tetragonal MgMnFeO4 (P4122)
functional: r²SCAN
Curie point T_c: 93 K
T_MFA: 188 K
Θ_CW: -229 K
bandwidth of spin-wave excitations: 27 meV
spin-wave stiffness: 256 meV Å²
A_ex: 1.4 pJ/m

monoclinic PbEu(OH)2Br2 (Cm)
functional: r2SCAN+U
Curie point T_c: 1.1 K
bandwidth of spin-wave excitations: 0.19 meV
spin-wave stiffness: 0.58 meV Å²
A_ex: 0.01 pJ/m

MgTi5Mn4 (P4/mmm)
functional: r²SCAN
Curie point T_c: 585 K
bandwidth of spin-wave excitations: 415 meV

rhombohedral Ti4GeSe8 (R-3m)
functional: r²SCAN
Curie point T_c: 101 K

trigonal RbPbMn2Br8 (P-3)
functional: r²SCAN
Curie point T_c: 190 K
T_MFA: 224 K
Θ_CW: 224 K
spin-wave stiffness: 247 meV Å²
A_ex: 2.3 pJ/m

orthorhombic La3TiSe6 (Cmc21)
functional: r²SCAN
Curie point T_c: 10 K
spin-wave stiffness: 58 meV Å²

hexagonal Ti3Ni2RhGa3 (P-62m)
functional: r²SCAN
Curie point T_c: 50 K

tetragonal ScVFe2 (P4/mmm)
functional: r²SCAN
Curie point T_c: 1580 K
T_MFA: 2210 K
Θ_CW: -2490 K
bandwidth of spin-wave excitations: 843 meV
spin-wave stiffness: 2200 meV Å²
A_ex: 28 pJ/m

cubic TiCoIrSi (F-43m)
functional: r²SCAN
Curie point T_c: 241 K
T_MFA: 277 K
Θ_CW: 277 K
bandwidth of spin-wave excitations: 84 meV
spin-wave stiffness: 300 meV Å²
A_ex: 4.6 pJ/m

V5Cr4Mn (P4/mmm)
functional: r²SCAN
Curie point T_c: 1140 K
spin-wave stiffness: 1390 meV Å²
A_ex: 12 pJ/m

tetragonal VCrMn2 (P4/mmm)
functional: r²SCAN
remark: may be wrong, to judge by measurements
Curie point T_c: 2870 K
T_MFA: 3660 K
Θ_CW: -5280 K
bandwidth of spin-wave excitations: 878 meV
spin-wave stiffness: 9870 meV Å²
A_ex: 69 pJ/m

HfCoSi (Pnma)
functional: r²SCAN
Curie point T_c: 139 K
T_MFA: 235 K
Θ_CW: 235 K
bandwidth of spin-wave excitations: 291 meV

Ti4MnRu3 (P4/mmm)
functional: r²SCAN
Curie point T_c: 1000 K
bandwidth of spin-wave excitations: 495 meV

MnGa4O8 (C2/m)
functional: r2SCAN+U
Curie point T_c: 19 K
A_ex: 0.09 pJ/m

monoclinic MnIrCl6 (C2)
functional: r²SCAN
Curie point T_c: 117 K
spin-wave stiffness: 170 meV Å²
A_ex: 1.5 pJ/m

cubic CaY3Fe (Pm-3m)
functional: r²SCAN
Curie point T_c: 244 K
T_MFA: 313 K
Θ_CW: 313 K
bandwidth of spin-wave excitations: 171 meV

cubic Sr2MnAlO6 (Fm-3m)
functional: r²SCAN
Curie point T_c: 83 K
T_MFA: 95 K
Θ_CW: 95 K
bandwidth of spin-wave excitations: 16 meV

cubic Fr2KCdF6 (Fm-3m)
functional: r²SCAN
Curie point T_c: 49 K
spin-wave stiffness: 429 meV Å²
A_ex: 0.84 pJ/m

Ca4YMg5 (P4/mmm)
functional: r²SCAN
Curie point T_c: 53 K
T_MFA: 71 K
Θ_CW: 71 K
bandwidth of spin-wave excitations: 141 meV

tetragonal Ti2MnGa (P4/mmm)
functional: r²SCAN
Curie point T_c: 1020 K
T_MFA: 1260 K
Θ_CW: 1260 K
bandwidth of spin-wave excitations: 280 meV

trigonal EuRe2O8 (P-3m1)
functional: r2SCAN+U
Curie point T_c: 0.50 K
T_MFA: 0.65 K
Θ_CW: 0.65 K
bandwidth of spin-wave excitations: 0.074 meV
spin-wave stiffness: 0.31 meV Å²
A_ex: 0.00 pJ/m

Sc6RhBi2 (P-62m)
functional: r²SCAN
Curie point T_c: 184 K

monoclinic LaYMn2Si2C (Cm)
functional: r²SCAN
Curie point T_c: 513 K
T_MFA: 975 K

hexagonal CrPdAs (P-62m)
functional: r²SCAN
Curie point T_c: 583 K
spin-wave stiffness: 470 meV Å²
A_ex: 13 pJ/m